(11-20)-oriented HfSiC2 surface [#156], 6.7 Å thick film by HSE06@PBE => ionization energy 4.13 eV
(11-20)-oriented MgZnO2 surface [#160], 9.7 Å thick film by r2SCAN => ionization energy 5.68 eV
SnGeTe2, freestanding sheet by r2SCAN (remark: doubtful) => ionization energy 3.92 eV
(11-20)-oriented GaBAs2 surface [#160], 14.9 Å thick film by PBE => ionization energy 4.55 eV
(110)-oriented 3C-aluminium nitride surface, 4.7 Å thick film by LAK => ionization energy 5.34 eV; vs experimental value: AlN (P63mc): ionisation energy = 9.5 eV (air-exposed epitaxial film, unchanged after sputter and anneal, synchrotron ARUPS)
GaAl2As3, film, in (010) orientation,, thickness ≈ 12 Å, indexed as {110} in the underlying cubic cell, P substituted for the outermost As by PBE => ionization energy 5.25 eV
(11-20)-oriented InAlN2 surface [#156], 5.0 Å thick film by HSE06 => ionization energy 5.81 eV
(11-20)-oriented BaSrO2 surface [#166], 3.8 Å thick film by PBE => ionization energy 3.15 eV